Mo2CSi in P-6m2, no. 187, (11-20) face, thickness t = 8.9 Å
functional: r²SCAN+SOC
surface energy: 2.49 J m-2

Ta5S8 in C2/m, no. 12, two-dimensional crystal, 2 monolayers
functional: r²SCAN-L
work function: 5.79 eV

WTa2N3 in P3, no. 143, Hf dopant on a W site, 1 out of 6
functional: optB88-vdW
remark: doubtful: it includes the strain energy of another functional's geometry
substitution energy: -4.54 eV

GaInO2 in R-3m, no. 166, (11-20) face, thickness t = 9.0 Å
functional: r²SCAN
EA: 4.22 eV